We ran HSE on the (100) surface of Zr2PdAl2 in P4/mbm (16.2 Å film) and found that its vacuum work function is 3.4 eV.